Compound	System	Theory	Remark	Lowest-formation-energy charge state with the Fermi level at the valence band edge of amorphous InGaZnO4 [e]	Thermodynamically stable charge state for EF at the a-InGaZnO4 CBM [e]
an O vacancy with added Cl near the interface of amorphous HfO2 on amorphous InGaZnO4	5.7 Å into the amorphous HfO2 from interface 1	r²SCAN	one site in one model; shallow levels aren't counted; the passivant doesn't stay bonded at the defect; includes a wider rearrangement of the stack; its depth differs with its charge	3	1
interstitial O near the interface of amorphous SiO2 on amorphous InGaZnO4 (model 2)	1.1 Å into the amorphous SiO2 from interface 2, bonded to 1 In + 1 O at charge +1, bonded to 3 In at charge -2	HISS	one site in one model; shallow levels aren't counted; includes a wider rearrangement of the stack; the defect moves or rebonds away from this site; its depth differs with its charge	1	-2
Sn on Ga's site with added H near the interface of amorphous Al2O3 on amorphous InGaZnO4	2.5 Å into the amorphous InGaZnO4 from interface 2	TASK	one site in one model; shallow levels aren't counted; includes a wider rearrangement of the stack	2	0.00